Relaxed structures from a DFT study of Ca on Al's site in Al7BN8 (Cm)

They can include metastable forms and reference structures, such as a clean host or a free molecule. Learned potentials proposed many of the starting structures, and made any amorphous part.

A periodic cell (Al41B6CaN48, net moment 1 μB), relaxed in HSE06 with forces of up to 0.30 eV/Å left:
96
Lattice="9.7657 0 0.0055 4.8829 -9.1373 0.0027 -0.0177 0 -10.5579" pbc="T T T"
Al 4.949 -6.094 -10.545
N 8.018 -3.001 -10.549
Al 9.889 -3.042 -10.542
Al 12.274 -7.583 -9.656
Al 2.47 -4.611 -9.653
Al 7.366 -4.499 -9.702
Al 2.497 -1.536 -9.69
N 5.233 -7.645 -9.621
N 10.3 -7.587 -9.621
N 5.482 -4.552 -9.647
N 10.366 -4.587 -9.632
N 5.509 -1.573 -9.62
Al 7.371 -1.55 -9.645
N 10.379 -1.494 -9.643
Ca 7.455 -7.64 -9.539
Al 4.95 -4.588 -7.875
Al 9.831 -4.554 -7.866
Al 4.954 -1.53 -7.861
Al 9.852 -1.534 -7.867
Al 4.867 -7.608 -7.846
Al 9.991 -7.634 -7.793
N 12.723 -7.486 -7.758
N 3.034 -4.711 -7.803
N 7.914 -4.461 -7.823
N 7.93 -1.658 -7.799
N 3.032 -1.392 -7.796
N 8.04 -7.8 -7.361
N 5.709 -9.133 -7.003
N 5.532 -6.107 -7.002
N 10.591 -6.063 -6.988
B 12.21 -6.089 -6.976
Al 2.496 -3.06 -6.996
N 5.71 -3.06 -7.018
B 7.329 -3.033 -6.998
N 10.424 -3.047 -7.001
N 5.56 -0.049 -6.964
Al 7.389 -0.033 -6.96
Al 7.352 -6.013 -6.897
B 2.449 -0.062 -6.897
N 12.742 -6.097 -5.398
N 7.857 -3.045 -5.429
N 2.977 -0.031 -5.356
Al 4.871 -6.098 -5.272
N 3.136 -3.058 -5.279
Al 5.01 -3.05 -5.263
Al 9.758 -3.049 -5.288
Al 4.888 -0.02 -5.254
N 8.023 -6.081 -5.215
Al 9.902 -6.088 -5.234
Al 0.131 -0.003 -5.245
N 8.025 -0.006 -5.247
Al 12.265 -7.653 -4.357
N 5.501 -7.589 -4.359
N 10.381 -7.647 -4.362
N 5.488 -4.597 -4.368
Al 7.364 -4.572 -4.367
Al 2.499 -4.539 -4.373
N 10.386 -4.536 -4.364
Al 2.481 -1.603 -4.356
N 10.371 -1.559 -4.36
N 5.502 -1.515 -4.352
Al 7.382 -1.496 -4.361
Al 7.377 -7.581 -4.332
Al 4.973 -7.62 -2.571
Al 9.835 -7.611 -2.579
Al 4.958 -4.552 -2.581
N 7.919 -4.644 -2.575
Al 9.833 -4.571 -2.59
N 3.03 -1.697 -2.555
Al 4.946 -1.541 -2.575
Al 9.845 -1.513 -2.575
N 12.819 -7.743 -2.523
N 7.929 -7.497 -2.523
N 3.043 -4.443 -2.538
N 7.93 -1.387 -2.529
N 10.437 -6.09 -1.753
N 5.731 -0.003 -1.765
N 5.706 -6.075 -1.737
Al 12.266 -6.091 -1.727
B 7.355 -6.011 -1.715
B 2.459 -3.065 -1.738
N 10.596 -3.051 -1.74
N 5.548 -3.042 -1.713
Al 7.389 -3.026 -1.712
N 0.667 -0.002 -1.718
Al 2.514 -0.033 -1.726
B 7.336 -0.006 -1.737
N 7.919 -5.901 -0.278
N 2.98 -3.099 -0.139
N 3.243 -0.198 -0.097
N 7.821 -0.01 -0.148
Al 9.773 -6.054 -0.044
N 12.851 -6.08 0.002
Al 4.877 -3.049 -0.003
Al 5.056 -0.043 -0.006
Al 9.728 -0.007 -0.008

A periodic cell (Al41B6CaN48, charge +3), relaxed in HSE06 with forces of up to 0.58 eV/Å left:
96
Lattice="9.7657 0 0.0055 4.8829 -9.1373 0.0027 -0.0177 0 -10.5579" pbc="T T T"
Al 4.808 -6.028 -10.542
N 8.009 -3.101 -10.527
Al 9.894 -3.062 -10.526
Al 5.06 -0.051 -10.547
Al 10.143 -6.147 -10.419
N 10.608 -7.709 -9.657
Al 12.488 -7.651 -9.652
N 5.101 -7.638 -9.676
Al 2.483 -1.467 -9.664
N 5.515 -4.589 -9.636
N 10.394 -4.55 -9.555
Al 2.492 -4.549 -9.601
N 5.484 -1.601 -9.605
Al 7.354 -1.56 -9.644
N 10.368 -1.512 -9.629
N 8.405 -6.049 -9.401
Al 7.346 -4.35 -9.397
N 8.392 -6.718 -8.317
Al 10.148 -7.563 -7.92
Al 9.802 -1.548 -7.867
Al 4.939 -7.617 -7.85
N 3.06 -4.706 -7.789
Al 4.942 -4.572 -7.838
Al 9.841 -4.496 -7.783
N 7.9 -1.583 -7.789
Al 4.945 -1.5 -7.838
N 12.785 -7.464 -7.717
N 2.993 -1.395 -7.748
N 7.907 -4.198 -7.641
N 10.375 -9.101 -6.992
N 5.567 -6.108 -7.011
B 12.25 -6.092 -6.957
N 10.627 -6.033 -6.981
Al 2.492 -3.108 -6.965
N 5.683 -3.022 -6.995
N 0.856 -0.044 -6.993
Al 12.24 -9.122 -6.947
Al 7.353 -5.829 -6.946
N 10.431 -3.004 -6.946
B 7.33 -2.947 -6.933
B 2.293 -0.449 -6.782
N 12.733 -6.103 -5.384
N 7.843 -2.996 -5.358
N 2.939 -0.09 -5.438
Al 4.857 -6.11 -5.286
N 8.004 -6.114 -5.287
Al 9.889 -6.104 -5.252
N 3.119 -3.093 -5.257
Al 4.988 -3.054 -5.251
Al 4.866 -0.025 -5.28
Al 9.74 -3.037 -5.244
Al 0.073 -0.025 -5.232
N 7.982 -0.01 -5.231
Al 7.329 -7.631 -4.475
Al 12.227 -7.658 -4.359
N 5.475 -7.61 -4.371
Al 2.463 -4.565 -4.369
N 5.488 -4.616 -4.37
Al 7.358 -4.571 -4.434
N 5.466 -1.51 -4.358
N 10.33 -7.655 -4.349
N 10.342 -4.559 -4.341
Al 2.465 -1.653 -4.349
N 10.366 -1.552 -4.328
Al 7.343 -1.485 -4.33
Al 4.916 -7.696 -2.603
Al 9.826 -7.638 -2.57
N 7.853 -7.461 -2.561
N 7.865 -4.777 -2.57
Al 9.821 -4.617 -2.57
Al 4.907 -4.548 -2.61
N 3.044 -1.779 -2.568
Al 4.96 -1.575 -2.582
Al 9.816 -1.549 -2.561
N 12.786 -7.764 -2.516
N 3.003 -4.485 -2.523
N 7.905 -1.441 -2.506
B 7.181 -6.089 -2.3
N 5.744 -6.123 -1.771
Al 2.521 -0.209 -1.78
N 5.703 -0.037 -1.765
N 10.347 -6.124 -1.669
Al 12.215 -6.124 -1.74
B 2.444 -3.116 -1.724
N 5.529 -3.089 -1.709
Al 7.353 -3.082 -1.685
N 10.57 -3.088 -1.726
B 7.317 -0.067 -1.72
N 0.695 -0.024 -1.708
N 7.851 -0.094 -0.193
Ca 7.133 -7.372 -0.06
N 2.974 -3.068 -0.123
N 3.238 -0.13 -0.103
N 12.772 -6.038 0
Al 4.869 -3.052 0.002
Al 9.703 -0.083 -0.02

A periodic cell (Al41B6CaN48, charge +2, net moment 1 μB), relaxed in DD-RSH-CAM with forces of up to 0.19 eV/Å left:
96
Lattice="9.7657 0 0.0055 4.8829 -9.1373 0.0027 -0.0177 0 -10.5579" pbc="T T T"
N 8.011 -3.108 -10.54
Al 9.894 -3.089 -10.539
Al 9.927 -6.154 -10.431
Al 2.512 -1.631 -9.793
N 10.6 -7.674 -9.687
Al 12.475 -7.635 -9.706
Al 7.346 -1.576 -9.667
N 10.403 -1.513 -9.66
N 5.08 -7.699 -9.607
N 8.23 -6.124 -9.551
Al 2.521 -4.633 -9.647
N 5.52 -4.589 -9.649
N 10.434 -4.576 -9.593
N 5.475 -1.604 -9.626
Al 7.359 -4.44 -9.465
Ca 7.164 -8.244 -8.996
N 8.462 -6.618 -8.285
Al 10.183 -7.457 -7.935
Al 4.962 -4.548 -7.867
Al 9.8 -1.554 -7.898
Al 4.946 -1.473 -7.86
Al 4.789 -7.549 -7.805
N 3.081 -4.689 -7.801
Al 9.818 -4.529 -7.839
N 7.899 -1.545 -7.813
N 2.981 -1.369 -7.763
N 12.714 -7.442 -7.721
N 7.887 -4.156 -7.691
N 10.347 -9.055 -7.022
Al 12.207 -9.108 -6.961
N 5.583 -6.093 -7.026
Al 7.394 -5.784 -6.981
Al 2.478 -3.114 -6.976
N 5.674 -2.988 -7.005
N 10.418 -3.015 -6.986
B 7.325 -2.931 -6.969
N 0.858 -0.035 -7.005
N 10.679 -5.976 -6.949
B 12.239 -6.037 -6.933
B 2.282 -0.479 -6.726
N 12.765 -6.081 -5.378
N 7.843 -2.988 -5.376
N 2.933 -0.09 -5.429
Al 4.881 -6.083 -5.287
N 8.004 -6.092 -5.304
Al 9.888 -6.082 -5.257
N 3.105 -3.067 -5.262
Al 4.981 -3.034 -5.262
Al 9.739 -3.037 -5.274
Al 4.864 -0.003 -5.295
N 12.854 -9.135 -5.248
Al 0.062 -0.017 -5.232
Al 7.331 -7.609 -4.477
N 5.474 -7.601 -4.392
N 10.335 -7.636 -4.366
Al 12.231 -7.639 -4.367
Al 2.466 -4.551 -4.372
N 5.494 -4.588 -4.381
Al 7.363 -4.563 -4.426
N 10.359 -1.55 -4.354
N 5.457 -1.49 -4.368
N 10.344 -4.544 -4.345
Al 2.458 -1.637 -4.311
Al 7.337 -1.481 -4.343
Al 4.915 -7.677 -2.612
Al 9.827 -7.617 -2.58
N 7.867 -7.462 -2.607
N 7.872 -4.785 -2.567
Al 4.917 -4.553 -2.611
Al 9.825 -4.619 -2.571
Al 4.93 -1.552 -2.583
Al 9.822 -1.546 -2.579
N 12.78 -7.755 -2.537
N 3.009 -4.468 -2.549
N 3.016 -1.698 -2.532
N 7.906 -1.444 -2.531
B 7.195 -6.129 -2.243
N 5.748 -6.124 -1.808
N 5.699 -0.025 -1.778
N 10.364 -6.115 -1.668
Al 12.23 -6.112 -1.716
B 2.451 -3.103 -1.747
N 5.535 -3.073 -1.737
Al 7.36 -3.085 -1.703
N 10.573 -3.082 -1.738
B 7.313 -0.06 -1.736
N 0.655 -0.021 -1.744
Al 2.489 -0.027 -1.705
N 3.011 -3.142 -0.171
N 7.847 -0.102 -0.208
N 3.237 -0.166 -0.073
Al 9.703 -0.071 -0.058
Al 5.013 -6.124 0.003
N 12.915 -6.069 -0.036
Al 4.901 -3.087 -0.02
Al 5.074 -0.037 -0.002

A periodic cell (Al41B6CaN48, charge +1), relaxed in DD-RSH-CAM:
96
Lattice="9.7657 0 0.0055 4.8829 -9.1373 0.0027 -0.0177 0 -10.5579" pbc="T T T"
Al 5.02 -6.121 -10.547
N 8.009 -3.095 -10.548
Al 9.893 -3.103 -10.529
Al 9.836 -6.143 -10.408
Al 2.496 -1.606 -9.772
N 10.6 -7.662 -9.692
Al 12.478 -7.624 -9.702
N 8.113 -6.148 -9.693
N 5.51 -4.568 -9.658
Al 7.346 -1.578 -9.667
N 10.388 -1.523 -9.66
N 5.081 -7.704 -9.613
Al 2.517 -4.638 -9.64
N 10.439 -4.584 -9.589
N 5.477 -1.595 -9.626
Al 7.37 -4.47 -9.497
Ca 7.247 -8.086 -9.072
N 8.551 -6.512 -8.259
Al 10.162 -7.424 -7.939
Al 9.753 -4.638 -7.856
Al 4.983 -4.544 -7.873
Al 9.795 -1.582 -7.899
Al 4.937 -1.461 -7.862
Al 4.82 -7.567 -7.813
N 3.104 -4.696 -7.797
N 7.894 -1.532 -7.813
N 2.974 -1.379 -7.768
N 12.747 -7.445 -7.714
N 7.841 -4.127 -7.706
Al 12.207 -9.094 -6.966
N 10.347 -9.042 -7.028
N 5.601 -6.099 -7.031
Al 7.419 -5.784 -7.012
Al 2.456 -3.14 -6.986
N 10.393 -3.066 -7.006
N 5.659 -2.97 -7.001
B 7.305 -2.916 -6.987
N 0.853 -0.051 -7.006
N 10.736 -5.991 -6.917
B 12.266 -6.046 -6.919
B 2.28 -0.476 -6.749
N 12.793 -6.083 -5.355
N 7.84 -2.983 -5.376
N 2.934 -0.09 -5.439
Al 9.749 -9.135 -5.3
Al 4.9 -6.084 -5.293
N 8.013 -6.083 -5.312
Al 9.901 -6.083 -5.257
N 3.095 -3.07 -5.267
Al 4.971 -3.03 -5.266
Al 9.736 -3.049 -5.289
N 12.852 -9.132 -5.247
Al 0.063 -0.02 -5.237
Al 7.34 -7.606 -4.49
N 5.484 -7.605 -4.393
N 10.34 -7.638 -4.359
Al 12.238 -7.636 -4.361
Al 2.471 -4.554 -4.366
N 5.496 -4.582 -4.382
Al 7.366 -4.559 -4.435
N 10.355 -1.556 -4.361
N 5.452 -1.487 -4.37
N 10.349 -4.545 -4.337
Al 2.455 -1.635 -4.321
Al 7.335 -1.48 -4.347
Al 4.918 -7.675 -2.611
Al 9.828 -7.611 -2.573
N 7.868 -7.461 -2.616
N 7.871 -4.78 -2.571
Al 4.916 -4.552 -2.609
Al 9.825 -4.621 -2.565
Al 4.926 -1.545 -2.583
Al 9.823 -1.548 -2.58
N 12.782 -7.752 -2.531
N 3.008 -4.466 -2.541
N 3.013 -1.695 -2.542
N 7.906 -1.441 -2.536
B 7.197 -6.126 -2.243
N 5.75 -6.122 -1.816
N 5.702 -0.022 -1.778
N 10.357 -6.113 -1.656
Al 12.221 -6.11 -1.696
B 2.447 -3.101 -1.735
N 5.53 -3.067 -1.739
Al 7.358 -3.079 -1.703
N 10.57 -3.082 -1.736
B 7.317 -0.054 -1.732
N 0.655 -0.021 -1.745
Al 2.491 -0.026 -1.709
N 2.999 -3.128 -0.163
N 7.849 -0.098 -0.21
N 3.245 -0.182 -0.087
N 12.935 -6.064 -0.033
Al 4.889 -3.076 -0.017
Al 9.709 -0.073 -0.049
Al 5.079 -0.028 0

A periodic cell (Al41B6CaN48, charge -1), relaxed in DD-RSH-CAM with forces of up to 0.23 eV/Å left:
96
Lattice="9.7657 0 0.0055 4.8829 -9.1373 0.0027 -0.0177 0 -10.5579" pbc="T T T"
Al 4.929 -6.086 -10.538
N 8.021 -2.999 -10.54
Al 9.892 -3.039 -10.534
Al 7.376 -4.502 -9.685
Al 2.515 -1.544 -9.683
Ca 7.415 -7.659 -9.609
N 5.184 -7.641 -9.625
N 10.319 -7.59 -9.625
Al 12.275 -7.582 -9.642
Al 2.468 -4.608 -9.647
N 5.485 -4.554 -9.641
N 10.366 -4.582 -9.626
N 5.523 -1.578 -9.619
Al 7.377 -1.551 -9.636
N 10.389 -1.488 -9.642
Al 4.963 -4.591 -7.861
Al 9.833 -4.56 -7.856
Al 4.957 -1.527 -7.86
Al 9.874 -1.519 -7.856
Al 4.883 -7.598 -7.836
Al 9.865 -7.645 -7.794
N 12.739 -7.481 -7.752
N 3.039 -4.711 -7.806
N 7.917 -4.461 -7.805
N 7.945 -1.645 -7.799
N 3.053 -1.421 -7.815
N 8.017 -7.772 -7.475
N 5.712 -9.116 -6.995
N 5.544 -6.1 -6.989
N 10.589 -6.079 -6.993
B 12.202 -6.105 -6.981
Al 2.507 -3.054 -7.002
N 5.718 -3.057 -7.014
B 7.34 -3.05 -6.996
N 10.431 -3.046 -7
N 5.562 -0.043 -6.97
Al 7.384 -0.019 -6.961
B 7.374 -9.07 -6.897
Al 7.391 -6.105 -6.916
N 12.748 -6.099 -5.391
N 7.863 -3.04 -5.422
Al 4.88 -6.094 -5.272
N 3.134 -3.064 -5.278
Al 9.761 -3.05 -5.289
Al 5.008 -3.047 -5.265
N 2.972 -0.042 -5.315
Al 4.87 -0.014 -5.266
N 8.01 -6.064 -5.195
Al 9.883 -6.091 -5.244
Al 0.139 0 -5.247
N 8.027 -0.002 -5.243
Al 12.263 -7.651 -4.36
N 10.38 -7.644 -4.363
N 5.485 -4.588 -4.36
Al 7.362 -4.571 -4.37
Al 2.498 -4.545 -4.38
N 10.388 -4.539 -4.366
Al 2.481 -1.598 -4.366
N 10.366 -1.562 -4.357
N 5.503 -1.512 -4.354
Al 7.381 -1.491 -4.366
N 5.502 -7.587 -4.35
Al 7.385 -7.58 -4.335
Al 4.98 -7.619 -2.567
Al 9.837 -7.61 -2.581
Al 4.959 -4.551 -2.578
N 7.919 -4.626 -2.576
Al 9.831 -4.573 -2.593
N 3.028 -1.715 -2.563
Al 4.946 -1.542 -2.578
Al 9.846 -1.515 -2.576
N 12.822 -7.741 -2.522
N 7.931 -7.499 -2.515
N 3.043 -4.452 -2.541
N 7.932 -1.388 -2.528
N 10.436 -6.09 -1.753
N 5.734 -0.004 -1.769
N 5.705 -6.072 -1.726
Al 12.262 -6.093 -1.724
B 7.364 -6 -1.703
B 2.463 -3.07 -1.739
N 10.595 -3.054 -1.736
N 5.549 -3.041 -1.71
Al 7.391 -3.022 -1.702
Al 2.522 -0.053 -1.737
N 0.672 -0.005 -1.714
B 7.335 -0.008 -1.735
N 7.939 -5.872 -0.281
N 2.987 -3.107 -0.14
N 3.27 -0.243 -0.127
N 7.821 -0.015 -0.146
Al 9.781 -6.06 -0.034
N 12.839 -6.075 0.004
Al 4.882 -3.049 0.003
Al 5.069 -0.043 -0.002
Al 9.716 -0.009 -0.006

A periodic cell (Al41B6CaN48, net moment 1 μB), relaxed in DD-RSH-CAM with forces of up to 0.13 eV/Å left:
96
Lattice="9.7657 0 0.0055 4.8829 -9.1373 0.0027 -0.0177 0 -10.5579" pbc="T T T"
Al 4.945 -6.093 -10.543
N 8.016 -3.002 -10.546
Al 9.886 -3.041 -10.541
Al 12.274 -7.584 -9.66
Al 2.468 -4.609 -9.655
Al 7.365 -4.5 -9.701
Al 2.496 -1.539 -9.691
N 5.225 -7.643 -9.62
N 10.302 -7.589 -9.625
N 5.48 -4.552 -9.645
N 10.365 -4.585 -9.632
N 5.506 -1.574 -9.619
Al 7.367 -1.552 -9.646
N 10.377 -1.494 -9.642
Ca 7.457 -7.636 -9.536
Al 4.951 -4.586 -7.873
Al 9.832 -4.556 -7.865
Al 4.955 -1.525 -7.859
Al 9.853 -1.536 -7.865
Al 4.869 -7.607 -7.843
Al 10.002 -7.634 -7.798
N 12.724 -7.488 -7.761
N 3.035 -4.709 -7.806
N 7.915 -4.463 -7.822
N 7.931 -1.655 -7.801
N 3.032 -1.397 -7.794
N 8.04 -7.799 -7.371
N 5.533 -6.104 -7.001
N 10.594 -6.066 -6.987
B 12.212 -6.089 -6.975
Al 2.495 -3.063 -6.993
N 5.71 -3.056 -7.017
B 7.329 -3.029 -6.995
N 10.424 -3.049 -7.001
N 0.829 0.001 -7.004
N 5.567 -0.044 -6.966
Al 7.393 -0.034 -6.957
Al 7.351 -6.008 -6.895
B 2.452 -0.063 -6.894
N 12.746 -6.098 -5.396
N 7.859 -3.044 -5.426
N 2.979 -0.035 -5.353
Al 4.873 -6.097 -5.272
N 3.133 -3.06 -5.276
Al 5.008 -3.051 -5.263
Al 9.759 -3.049 -5.289
Al 4.887 -0.02 -5.258
N 8.019 -6.078 -5.215
Al 9.898 -6.087 -5.236
Al 0.131 -0.004 -5.245
N 8.025 -0.005 -5.243
Al 12.263 -7.653 -4.357
N 5.5 -7.59 -4.357
N 10.38 -7.646 -4.365
N 5.489 -4.595 -4.367
Al 7.365 -4.572 -4.365
Al 2.496 -4.541 -4.375
N 10.385 -4.536 -4.365
Al 2.481 -1.603 -4.356
N 10.371 -1.558 -4.359
N 5.501 -1.515 -4.354
Al 7.379 -1.494 -4.362
Al 7.376 -7.581 -4.337
Al 4.973 -7.62 -2.57
Al 9.836 -7.61 -2.581
Al 4.958 -4.552 -2.58
N 7.92 -4.638 -2.575
Al 9.834 -4.572 -2.591
N 3.031 -1.7 -2.557
Al 4.947 -1.543 -2.577
Al 9.846 -1.512 -2.574
N 12.818 -7.741 -2.524
N 7.93 -7.501 -2.528
N 3.042 -4.447 -2.54
N 7.93 -1.389 -2.53
N 10.436 -6.091 -1.753
N 5.729 -0.003 -1.764
N 5.705 -6.074 -1.735
Al 12.264 -6.092 -1.725
B 7.356 -6.006 -1.712
B 2.459 -3.068 -1.738
N 10.595 -3.052 -1.739
N 5.548 -3.043 -1.714
Al 7.389 -3.023 -1.709
N 0.668 -0.002 -1.717
Al 2.515 -0.038 -1.729
B 7.334 -0.007 -1.736
N 7.924 -5.893 -0.279
N 2.983 -3.098 -0.136
N 3.243 -0.207 -0.102
N 7.822 -0.013 -0.146
Al 9.773 -6.052 -0.044
N 12.849 -6.079 0.003
Al 4.878 -3.051 -0.004
Al 5.053 -0.046 -0.006
Al 9.725 -0.006 -0.007

A periodic cell (Al41B6CaN48, charge +3), relaxed in DD-RSH-CAM with forces of up to 0.27 eV/Å left:
96
Lattice="9.7657 0 0.0055 4.8829 -9.1373 0.0027 -0.0177 0 -10.5579" pbc="T T T"
Al 4.808 -6.028 -10.536
N 8.006 -3.105 -10.525
Al 9.892 -3.062 -10.522
Al 5.06 -0.051 -10.545
Al 10.139 -6.143 -10.418
N 10.605 -7.705 -9.657
Al 12.483 -7.651 -9.655
N 5.101 -7.637 -9.676
Al 2.481 -1.467 -9.667
Al 2.495 -4.553 -9.605
N 5.513 -4.586 -9.636
N 10.403 -4.548 -9.558
N 5.487 -1.599 -9.605
Al 7.356 -1.564 -9.643
N 10.366 -1.511 -9.629
N 8.395 -6.063 -9.393
Al 7.344 -4.355 -9.396
N 8.395 -6.711 -8.321
Al 4.936 -7.615 -7.852
Al 10.156 -7.561 -7.918
Al 9.801 -1.55 -7.867
N 3.059 -4.699 -7.789
Al 4.939 -4.572 -7.838
Al 9.845 -4.496 -7.788
N 7.899 -1.582 -7.787
Al 4.943 -1.497 -7.839
N 12.78 -7.47 -7.717
N 2.99 -1.398 -7.747
N 7.904 -4.202 -7.641
N 10.376 -9.101 -6.992
N 5.567 -6.108 -7.013
B 12.247 -6.09 -6.957
N 10.627 -6.032 -6.98
Al 2.489 -3.107 -6.959
N 5.68 -3.02 -6.994
N 0.853 -0.047 -6.99
Al 12.24 -9.127 -6.941
Al 7.352 -5.83 -6.949
B 7.332 -2.954 -6.934
N 10.43 -3.006 -6.947
B 2.293 -0.447 -6.785
N 12.737 -6.104 -5.386
N 7.845 -2.998 -5.357
N 2.939 -0.09 -5.441
Al 4.858 -6.107 -5.285
N 8.004 -6.113 -5.291
Al 9.888 -6.102 -5.251
N 3.117 -3.092 -5.252
Al 4.986 -3.053 -5.252
Al 4.865 -0.026 -5.281
Al 9.742 -3.039 -5.245
Al 0.073 -0.026 -5.23
N 7.983 -0.01 -5.228
Al 7.328 -7.63 -4.479
N 10.33 -7.654 -4.352
Al 12.227 -7.657 -4.36
N 5.476 -7.61 -4.375
Al 2.463 -4.567 -4.37
N 5.488 -4.613 -4.369
Al 7.358 -4.572 -4.434
N 5.466 -1.511 -4.357
N 10.343 -4.56 -4.34
Al 2.463 -1.65 -4.349
N 10.364 -1.553 -4.328
Al 7.343 -1.487 -4.331
Al 4.917 -7.693 -2.607
Al 9.828 -7.633 -2.573
N 7.855 -7.46 -2.566
N 7.864 -4.777 -2.572
Al 9.823 -4.62 -2.57
Al 4.907 -4.546 -2.609
N 3.043 -1.774 -2.571
Al 4.961 -1.574 -2.581
Al 9.816 -1.547 -2.561
N 12.787 -7.761 -2.519
N 3.004 -4.482 -2.523
N 7.906 -1.445 -2.506
B 7.185 -6.09 -2.302
N 5.748 -6.12 -1.775
Al 2.515 -0.214 -1.772
N 5.703 -0.034 -1.763
N 10.352 -6.124 -1.667
Al 12.218 -6.122 -1.742
B 2.443 -3.114 -1.722
N 5.528 -3.087 -1.709
Al 7.35 -3.083 -1.683
N 10.566 -3.088 -1.724
B 7.318 -0.069 -1.715
N 0.691 -0.021 -1.708
N 7.853 -0.097 -0.188
Ca 7.147 -7.37 -0.065
N 2.976 -3.07 -0.119
N 3.244 -0.138 -0.105
N 12.772 -6.041 -0.003
Al 4.868 -3.049 0.002
Al 9.704 -0.081 -0.019
